Simulation summary

beryllium monosulfide in Fm-3m was studied in r2SCAN meta-GGA, where its total energy per atom referenced to the wurtzite (B4) structure equals 610.7 meV/atom.